methylated a-SiO2 (SiOCH model) with 2.8 Si-CH3 and 1.4 OH per nm², reaction O-H* + WF6 → O-WF5* + HF, in-plane cell area 1.45 nm², pressure of the gas 10 Pa by transition-state theory on optB88-vdW//r2SCAN+rVV10 (remark: r2SCAN+rVV10 missed its lab check on sticking probabilities; one patch of a glass that a learned potential made; the slab may have a lower form) -> base-10 logarithm of the per-site net rate in s⁻¹ at 150 °C, assuming no competing reactions -5.1, base-10 logarithm of the per-site net rate in s⁻¹ at 250 °C, assuming no competing reactions -4.2, base-10 logarithm of the per-site net rate in s⁻¹ at 350 °C, assuming no competing reactions -3.6, base-10 logarithm of the per-site net rate in s⁻¹ at 450 °C, assuming no competing reactions -3.1
Ru(0001) (clean surface), reaction RuCp2 → C10H9Ru* + H* (by C-H scission; RuCp2 = bis(cyclopentadienyl)ruthenium) at a full inhibitor layer of 3-hexyne (bound by hexyne → C6H9* + ½ H2; 3.2 per nm²), in-plane cell area 1.57 nm², pressure of the gas 10 Pa by transition-state theory on rev-vdW-DF2//r2SCAN+rVV10 (remark: not checked against measurements; a higher saddle may lie on the way; assumes that the H is carried off; the inhibitors move aside, over an unknown barrier; with estimated vibrations) -> base-10 logarithm of the per-site net rate in s⁻¹ at 150 °C, assuming no competing reactions -28.6, base-10 logarithm of the per-site net rate in s⁻¹ at 250 °C, assuming no competing reactions -23.2, base-10 logarithm of the per-site net rate in s⁻¹ at 350 °C, assuming no competing reactions -19.5
amorphous Si3N4, surface groups: 4.3 NH2/nm² + 4.3 NH/nm², reaction N-H* + MoF6 → N-MoF5* + HF at a full inhibitor layer of acetic acid (bound by AcOH + NH2* → C2H3O2* + NH3; 4.3 per nm²), in-plane cell area 1.16 nm², pressure of the gas 10 Pa by transition-state theory on optB88-vdW//r2SCAN+rVV10 (remark: not checked against measurements; its edge-sharing tetrahedra may be unusually reactive; one patch of a glass that a learned potential made; the slab has a lower form; with estimated vibrations) -> base-10 logarithm of the per-site net rate in s⁻¹ at 250 °C, assuming no competing reactions -5.5, base-10 logarithm of the per-site net rate in s⁻¹ at 400 °C, assuming no competing reactions -4.3, base-10 logarithm of the per-site net rate in s⁻¹ at 550 °C, assuming no competing reactions -3.5
a-Al2O3 (7.2 OH/nm²) after the reaction O-H* + Ru(EtCp)2 → O-Ru(EtCp)* + EtCpH, reaction Ru(EtCp)* + H2 → RuH(EtCp)* + H* (with that H on an atom that held the fragment), in-plane cell area 1.11 nm², pressure of the gas 10 Pa by transition-state theory on optB88-vdW//r2SCAN+rVV10 (remark: not checked against measurements; one patch of a glass that a learned potential made; the adsorbed molecule has a nearly broken bond; the product can fall back, so it assumes a further step that takes 1 s; the slab has a lower form) -> base-10 logarithm of the per-site net rate in s⁻¹ at 150 °C, assuming no competing reactions -15.6, base-10 logarithm of the per-site net rate in s⁻¹ at 250 °C, assuming no competing reactions -14.7, base-10 logarithm of the per-site net rate in s⁻¹ at 350 °C, assuming no competing reactions -14.0, base-10 logarithm of the per-site net rate in s⁻¹ at 450 °C, assuming no competing reactions -13.6
bare W(110), reaction MoO2Cl2 → MoO2Cl* + Cl* at a full inhibitor layer of trimethoxy(propyl)silane (bound by Si(nPr)(OMe)3 → SiC5H13O2* + CH2O* + ½ H2; 2.0 per nm²), less one molecule per cell,, 1.48 nm² cell, gas at 10 Pa by transition-state theory on rev-vdW-DF2//r2SCAN+rVV10 (remark: not checked against measurements; a higher saddle may lie on the way; from a constrained structure, not a true saddle; the reference layer relaxed to a lower form; with estimated vibrations) -> base-10 logarithm of the per-site net rate in s⁻¹ at 250 °C, assuming no competing reactions 4.2, base-10 logarithm of the per-site net rate in s⁻¹ at 400 °C, assuming no competing reactions 4.2, base-10 logarithm of the per-site net rate in s⁻¹ at 550 °C, assuming no competing reactions 4.1